| Compound | Space group | Method | Result |
|---|---|---|---|
| LuWN₃ | #15 | HSE06 | mean distance from Lu to its 6 nearest neighbours 2.355 Å |
| LuSc₅Hf₂N₈ | #71 | r2SCAN | mean distance from Lu to its 6 nearest neighbours 2.319 Å |
| Lu5ScIrO12 | P1 | HSE06 | mean distance from Lu to its 6 nearest neighbours 2.244 Å |
| LuInSc₂Tl₄Se₈ | #12 | r2SCAN | mean distance from Lu to its 6 nearest neighbours 2.809 Å; mean distance from In to its 6 nearest neighbours 2.788 Å |